Simulation summary

MnCs₂H₃F₃ (space group Fmm2); revPBE; net moment 0.3 μB/atom
CoFeB₂ (space group Pmn2₁); r²SCAN; net moment 0.3 μB/atom
NaCl-type HoS; HSE06; net moment 2.0 μB/atom
Sn₂Mn₃Ta₃ (space group P6̄m2); LAK; net moment 1.2 μB/atom
L12 PtFe₃ (space group Pm3̄m), (111) slab, film thickness 4.3 Å; r²SCAN; net moment 2.5 μB/atom
FeB-type MnB, (001) slab, film thickness 8.1 Å; PBEsol; net moment 0.8 μB/atom
VSn2S3Se3 (space group Cm), sheet, 1 layer; r²SCAN+rVV10; net moment 0.1 μB/atom
WVO4 (space group Cmmm); PBE; net moment 0.4 μB/atom
Cr₃Te (space group Fm3̄m), (110) slab, film thickness 8.3 Å; WC (remark: doubtful); net moment 0.2 μB/atom
L12 FePd₃ (space group Pm3̄m), (111) slab, film thickness 6.6 Å; PBEsol; net moment 1.0 μB/atom
ZrHfNi₃CoSi₄ (space group P2); PBE; net moment 0.1 μB/atom
MnKP (space group P4/nmm), (100) slab, film thickness 9.5 Å; PBE (remark: not the ground state); net moment 0.8 μB/atom
Sr2NiMoO6 (space group I4/m), (100) surface, 11.1 Å film; PBE (remark: not the ground state); net moment 0.2 μB/atom
CrAs (space group Pnma), (100) slab, film thickness 11.2 Å; LDA (remark: doubtful: the cells may differ in a second way, such as a distortion that only some of them made, so their differences needn't come from the stated change); net moment 1.2 μB/atom
MnCoCTe (space group Pmn2₁), (100) slab, film thickness 8.8 Å; PBEsol; net moment 0.3 μB/atom
Ni₃Pt (space group C2/m), (100) slab, film thickness 8.5 Å; LDA; net moment 0.6 μB/atom